With GGA-PBEsol, we obtain for Co₉Cu₅ intermetallic in P3m1, no. 156 a calculated density of 9.400 g/cm^3, a mean nearest-neighbour distance of 2.430 angstrom, a lattice constant a of 2.465 angstrom, a unit cell dimension c of 28.47 angstrom and an average of the 12 shortest interatomic distances from the Cu site of 2.496 angstrom.
With r2SCAN+rVV10, we obtain for tantalum niobium molybdenum selenide (Ta₂NbMoSe₈) in Imm2, no. 44 (+3.6% biaxial strain in the (010) plane, other dimensions held) (remark: doubtful) a density of states within about 0.4 eV of the Fermi energy of 0.561 states/eV per atom.